DFT results

NbLuTe2 (space group P-3m1, no. 164) by PBE -> enthalpy of formation -0.59 eV atom⁻¹
Cd4SnSeTe4 (space group R3m, no. 160) by MACE-MPA-0 (machine-learned potential) (remark: doubtful: it includes the strain energy of another functional's geometry) -> enthalpy of formation -0.34 eV atom⁻¹
Co3FeSi4 (space group R3, no. 146) by PBEsol -> enthalpy of formation -0.70 eV atom⁻¹
ferroelectric NbLiO3 (space group R3c, no. 161), started as Cc by PBE (remark: doubtful: it includes the strain energy of another functional's geometry) -> enthalpy of formation -2.55 eV atom⁻¹ [measured: formation enthalpy -1365.2 kJ/mol (hexagonal, 298 K)]
GaHg2Ni3 (space group P4/mmm, no. 123) by r²SCAN (remark: doubtful: it includes the strain energy of another functional's geometry) -> enthalpy of formation 0.02 eV atom⁻¹
B1 AlSb by r2SCAN+D3(BJ) -> enthalpy of formation 0.03 eV atom⁻¹ [measured: AlSb (cubic, F-43m): formation enthalpy -50.2 kJ/mol (298 K)]
NiMnCsF6 (space group Imma, no. 74) by PBE+U -> enthalpy of formation -2.76 eV atom⁻¹
AlAgCaLi (space group F-43m, no. 216) by PBEsol -> enthalpy of formation -0.16 eV atom⁻¹
B3SbP2 (space group Cc) by revTPSS (remark: doubtful: it includes the strain energy of another functional's geometry) -> enthalpy of formation -0.06 eV atom⁻¹
WTaCSi (space group R3m, no. 160) by TPSS (remark: doubtful: it includes the strain energy of another functional's geometry) -> enthalpy of formation -0.15 eV atom⁻¹
Zn2Mg5O7 (space group I4/mmm, no. 139) by PBE -> enthalpy of formation -2.32 eV atom⁻¹
NiBr2 (space group P-3m1), started as C2/m by rev-vdW-DF2 -> enthalpy of formation -0.60 eV atom⁻¹ [measured: formation enthalpy -212 kJ/mol (CdI2 type)]
Ti2PN (space group P4/mmm) by PET-OMat-S (machine-learned potential) -> enthalpy of formation -1.03 eV atom⁻¹
HfGeSiO6 (space group P2, no. 3) by PBEsol -> enthalpy of formation -2.62 eV atom⁻¹
Tl2Gd3Mg2 (space group P63/mmc, no. 194) by PBE+U -> enthalpy of formation -0.15 eV atom⁻¹
Ca3PH3 (space group Pm-3m, no. 221) by PBEsol -> enthalpy of formation -0.58 eV atom⁻¹
BiSb3Se6, sheet by LAK (remark: doubtful: it includes the strain energy of another functional's geometry) -> enthalpy of formation -0.19 eV atom⁻¹
Pb2SbCl (space group P3m1) by PBE -> enthalpy of formation -0.40 eV atom⁻¹
CdZnSSe (space group P3m1) by MACE-MPA-0 (machine-learned potential) -> enthalpy of formation -0.69 eV atom⁻¹
WMo2N3 (space group P-6m2, no. 187) by PET-OMat-S (machine-learned potential) -> enthalpy of formation -0.35 eV atom⁻¹
NbTi2HfN4 (space group Pmm2, no. 25) by LDA (remark: doubtful: it includes the strain energy of another functional's geometry) -> enthalpy of formation -1.97 eV atom⁻¹
In4ZnHgO8 (space group F-43m, no. 216) by SevenNet-0 (machine-learned potential) -> enthalpy of formation -1.38 eV atom⁻¹
CaCu5-type Co5La by LAK (remark: doubtful: it includes the strain energy of another functional's geometry) -> enthalpy of formation 0.12 eV atom⁻¹
NbNBr (space group P-3m1, no. 164) by PBE (remark: doubtful: it includes the strain energy of another functional's geometry) -> enthalpy of formation -0.64 eV atom⁻¹
ordered Al0.5In1.5O3 (space group R3, no. 146) by LDA -> enthalpy of formation -2.28 eV atom⁻¹
AlB3N3As (space group Pmm2) by PBE+D3(BJ) -> enthalpy of formation -0.20 eV atom⁻¹
SmGdB12 (space group P4/mmm, no. 123) by PBE+U -> enthalpy of formation -0.43 eV atom⁻¹
SnTiPb2O6 (space group Amm2, no. 38) by TPSS (remark: doubtful: it includes the strain energy of another functional's geometry) -> enthalpy of formation -1.95 eV atom⁻¹
SnWMn (space group P63/mmc, no. 194) by SevenNet-0 (machine-learned potential) -> enthalpy of formation 0.54 eV atom⁻¹
TaNbO4 (space group Cmmm) by PBE (remark: doubtful: it includes the strain energy of another functional's geometry) -> enthalpy of formation -2.55 eV atom⁻¹
Cu2Na3F5 (space group I4/mmm, no. 139) by SevenNet-l3i5 (machine-learned potential) (remark: doubtful: it relaxed to a cell whose proportions differ from the given one's by over 8%) -> enthalpy of formation -2.01 eV atom⁻¹
BaKI3 (space group Pnma, no. 62) by PBEsol+D3 (remark: doubtful: it includes the strain energy of another functional's geometry) -> enthalpy of formation -1.93 eV atom⁻¹